## amorphous InGaZnO4 (a-InGaZnO4), Ga atom (bonded to 4 O; 3.71 Å from the defect) at interstitial H (charge +1; as a hydroxyl; nearest metals In at 2.5 Å, In at 2.7 Å, In at 2.7 Å, Ga at 2.7 Å and Ga at 2.8 Å)
HSE06 on r2SCAN geometries results
remark: such values missed their lab check; a learned potential made the glass
⁷¹Ga quadrupole coupling constant (C_Q): 17.7 MHz